First-principles data

compound  space group  case  functional  remark  result
amorphous InGaZnO_x (In/Ga/Zn molar ratio 2/1/1)  -  In atom (bonded to 6 O; to 5 O without the defect; 3.94 Å from the defect) at an O vacancy with one H 2.6 Å away (charge -1; as H on metal; the missing O was bonded to 1 In, 1 Ga and 2 Zn; the metals nearest to the vacant site are Ga at 1.6 Å, In at 1.7 Å, Zn at 2.2 Å, Zn at 2.3 Å and Zn at 3.6 Å)  LAK on r²SCAN geometries  such values missed their lab check, which had only other elements; a learned potential made the glass; metals trap two of the electrons, and in HSE06 such forms are almost never as stable as charge +1  ¹¹⁵In quadrupolar coupling constant C_Q -278 MHz
LaAlO<sub>3</sub> glass  -  one Kr atom  r²SCAN on r²SCAN+rVV10 geometries  not checked against measurements; a learned potential made the glass; in some cells the energy may include a settling of the glass, or counted from a lower form of the glass  solution energy at the most stable site (relative to the free gas, negative if bound, median of 5 cells) 1.40 eV
monoclinic (P21/c) HfO2 with La on 9.38% of the cation sites and V on 9.38% of the cation sites  -  stress-free, one quasi-random Hf26La3V3O64 cell  r²SCAN+rVV10  -  volumetric mass density 9.201 g cm⁻³; effective polar vibrational mode frequency 294 cm⁻¹
C  Fd-3m  Au on C's site, charge +1, spin 1, about C3v symmetry, nucleus: C with 4 C at 1.52 to 1.55 Å, 3.89 Å from the atom with the most spin, mean of 3 alike  r²SCAN on HSE06 geometries  in a test radical the isotropic part was over 25% off the all-electron value  isotropic HFCC for ¹³C 11.0 MHz; b(¹³C) (where A∥ = a + 2b) 1.52 MHz
water attack that cleaves the W–N bond of the oxidized tungsten nitride surface model WO<sub>2</sub>(OH)-NHWO<sub>2</sub>OH in an aqueous medium  -  neat H₂O, hydrolytic route, 3 added explicit H₂O  B3LYP-D4/C-PCM  this method missed its lab check; the metal has fewer neighbors than in many solids, so may react far more easily than its film; the metal may hold too few waters; ωB97M-V's barriers on metals are below measured ones; forms with a further bridge, which can be much lower, were left out  free energy difference at 25 °C between the two points that fix the ωB97M-V barrier (upper minus lower) 20.1 kJ/mol
molybdenum  Im-3m, no. 229  random distribution of Rh on the Mo sublattice, c = 3.0/100 per lattice site, no phonons, direction-averaged  r²SCAN + Kubo-Greenwood on PBEsol geometries  -  electrical resistivity in the T → 0 limit 15.3 micro-ohm cm; ratio of residual resistivity ρ<sub>0</sub> to defect content 5.1 μΩ cm per % of sites
amorphous InGaZnO_x (In/Ga/Zn molar ratio 3/2/1)  -  O atom (neighbours Zn at 2.00 Å (which has 4 O), In at 2.08 Å (5 O), In at 2.23 Å (6 O), In at 2.27 Å (6 O)), quenched, defect-free, sample ID 7, 1 eV broadening applied, energy calibrant: measured ZnO peak  r²SCAN with a full core hole  not checked against measurements; a learned potential made the glass  peak absorption cross section at the oxygen K edge (1st peak out of 4) 1.34 Mb; O K-edge XAS intensity at the top of peak 2 of 4 (as a cross section) 0.68 Mb; O K-edge XAS peak height (absolute cross section, 3rd of 4 peaks) 0.65 Mb; maximum cross-section of the 4th of 4 peaks in the O K-edge absorption spectrum 0.45 Mb
rutile titania  -  Tc replacing Ti, charge -1, spin 1, about D2h symmetry, nucleus: O with 3 Ti at 1.93 to 1.99 Å, 5.39 Å from the atom with the most spin, mean of 4 alike  DD-PBE0 on HSE06 geometries  the sign means little, as η is near 1  ¹⁷O quadrupolar coupling constant C<sub>Q</sub> 1.41 MHz
zb-AlN:Mg,V with Mg on 25% and V on 12.5% of cation sites  -  zero pressure, one Al<sub>30</sub>Mg<sub>12</sub>V<sub>6</sub>N<sub>48</sub> SQS  r²SCAN+rVV10  -  mean Bader charge on Al atoms 2.48 e; mean Bader charge on V atoms 1.98 e; mean Bader charge on Mg atoms 1.69 e; mean Bader charge on N atoms -2.22 e
amorphous In-Zn-O with In:Zn = 1:2  -  Zn atom (with a share of the trapped electrons; neighbours O at 1.97, 2.01 and 2.43 Å; nearest metal Zn at 2.43 Å; 1.48 Å from the defect) at an O vacancy (charge 0; the missing O was bonded to 1 In and 3 Zn; nearest metals Zn at 1.5 Å, Zn at 1.7 Å, Zn at 1.8 Å, In at 2.8 Å and In at 2.9 Å)  DFT-r2SCAN  not checked against measurements; a learned potential made the glass; with the core hole its sign may differ  Zn 1s binding energy shift in the initial-state approximation, relative to the Zn mean in the pristine film 1.30 eV; Zn 1s binding energy shift in the initial-state approximation, relative to the same atom without the defect 1.10 eV
a Si vacancy with added 4 H near the interface of HfO2 on Si(001)  -  3.1 Å into the Si from interface 1, the upper (001) face of Si against HfO2  HISS  one site in one model; not checked against measurements  binding energy of 4 H atoms with respect to free atoms, positive for bound, Fermi level at the Si conduction-band edge 12.11 eV
diamond cubic silicon  Fd-3m, no. 227  substitutional Te impurity neighboring a substitutional Se impurity, charge +1, spin 1/2, about C3v symmetry, nucleus: Si with 4 Si at 2.35 to 2.36 Å, 3.68 Å from the atom with the most spin, mean of 6 alike  DD-PBE0 on HSE06 geometries  probably depends on the cell's size; sensitive to the k-mesh  spin density integrated over the atom's Voronoi cell 0.011 electrons